rock-salt VH [Fm-3m] by WC -> E_form -0.23 eV per atom
L21 MnCo2Ti by PBE -> mass density 7.352 g/cc, mean NN distance 2.530 Å, a 5.842 Å, mean Mn-site bond distance (CN = 8) 2.530 Å
InSbSeTe2, isolated sheet, under an in-plane biaxial strain of +6% by r2SCAN -> reciprocal of the direction-averaged inverse hole effective mass 0.606 m_e, energy relative to the unstrained structure 54.11 meV/atom, average in-plane stress (tensile positive) 4.139 N/m
TaWCrC [P-3m1], P-3m1 order with 17% unlike pairs by PBE -> cell volume per atom 13.1 Å^3/atom
Nb2Pd3S8 [#55], (001) in-plane biaxial strain of -1.5% by PBE -> a 10.63 Å, cell length b 14.69 Å, c-axis length 3.490 Å, mass density 4.643 g/cc, mean NN distance 2.370 Å, shortest center-to-vertex distance in the Pd coordination polyhedron 2.337 Å
ZrSnTe4, sheet, +0.8% uniaxial strain along a shortest lattice vector by PBE -> work function 5.16 eV
α-SnCsBr3 by PBEsol -> cell volume per atom 38.7 Å^3/atom
rock-salt GeC [#225] by PBEsol -> elastic tensor component C44 136.1 GPa
CuMg4O5 [#139], (001)-plane biaxial strain: +2%, cell clamped out of plane by PET-OMat-S (machine-learned potential) -> energy relative to the unstrained structure 7.881 meV/atom, average in-plane stress (σxx + σyy)/2 (tensile > 0) 6.209 GPa
Sn2Ru2Th [#139] by PBEsol -> cell volume per atom 21.1 Å^3/atom
ZnO, (0001) in-plane biaxial strain of -0.8% by SevenNet-l3i5+D3(BJ) (machine-learned potential) -> minimum optical phonon frequency ω_min at the Γ point (imaginary modes negative) 86.52 cm-1
SnTl2Co8Sr3 [#58] by PBE -> largest local spin magnetic moment μ_spin 1.670 Bohr magnetons